Cu1 Li1 Na3 O6 Te1 [C2]
functional: r²SCAN
Nv at 300 K: 6.1e+20 per cm³
splitting between the top valence band and the next same-spin band: 0.80 eV
energy offset to the valence-band maximum of the other spin channel: 0.40 eV

Cs2FeO4 [Pnma]
functional: r²SCAN+U
Nv at 300 K: 8.5e+20 per cm³
splitting between the top valence band and the next same-spin band: 0.00 eV
energy offset to the valence-band maximum of the other spin channel: 0.56 eV